Q: What does transition-state theory on HSE06-D3(BJ)//r²SCAN+rVV10 give for the etch step CCl4(g) → CCl3 (on 1 Si) + Cl (on 1 Si) (CCl4 breaking its C-Cl bond) on bare Si(111), with adatoms and rest atoms (2×2) (1.54 nm² cell) (remark: not checked against measurements)?
A: The log10 of the reaction rate per free site (s⁻¹) from the gas at 1 Torr and 250 °C is 4.1, the log10 of the reaction rate per free site (s⁻¹) from the gas at 1 Torr and 600 °C is 3.4, the log10(k/s⁻¹) from the adsorbed state at 25 °C is 5.4, the log10(k/s⁻¹) from the adsorbed state at 250 °C is 8.4 and the log10(k/s⁻¹) from the adsorbed state at 600 °C is 10.1.